Simulation summary

PBEsol on HSE06 geometries predicts that a pair made of a vacancy on the Zn sublattice and a N-for-O substitution (VZn–NO) in InGaZnO4 (P2/m, monoclinic) (Ga and Zn ordered in rows, charge -2, spin 1/2, on the O site with 2 Ga and 2 Zn at a mean 2.03 Å, about Cs symmetry, nucleus: Zn with 1 N at 1.95 Å and 4 O at 2.00 to 2.15 Å, 1.95 Å from the atom with the most spin) has a quadrupole coupling eQVzz/h of ⁶⁷Zn of -16.9 MHz and a net spin on the atom (in its Voronoi cell) of 0.009 electrons.
PBEsol on HSE06 geometries gives Sn on Zn's site in wurtzite ZnO (P63mc) (charge +1, spin 1/2, about C3v symmetry, nucleus: Zn with 4 O at 1.94 to 2.05 Å, 3.29 Å from the atom with the most spin, mean of 3 alike) (remark: probably depends on the cell's size) a quadrupole coupling eQVzz/h of ⁶⁷Zn of 18.0 MHz and a net spin on the atom (in its Voronoi cell) of 0.008 electrons.